{"compound": "amorphous InGaZnO4", "system": "Ga atom (bonded to 4 O; 3.66 Å from the defect) at an O vacancy (charge 0; the missing O was bonded to 2 In and 1 Ga; nearest metals In at 1.4 Å, Ga at 1.7 Å, In at 2.2 Å, Ga at 3.7 Å and Ga at 3.7 Å)", "method": "r2SCAN meta-GGA", "remark": "not checked against measurements; a learned potential made the glass; with the core hole its sign may differ", "initial-state Ga 1s core-level shift (CLS) from the mean Ga binding energy in the defect-free film [eV]": 0.12, "initial-state Ga 1s core-level shift (CLS) from the same atom's binding energy in the pristine structure [eV]": 0.04}